## amorphous In-Ga oxide (In:Ga = 1:1), O atom (bonded to 3 Ga at 1.82 to 1.93 Å), defect-free, quenched sample 1
LAK on r2SCAN geometries results
remark: such values missed their lab check; a learned potential made the glass
nuclear quadrupole coupling constant C_Q of ¹⁷O: 4.94 MHz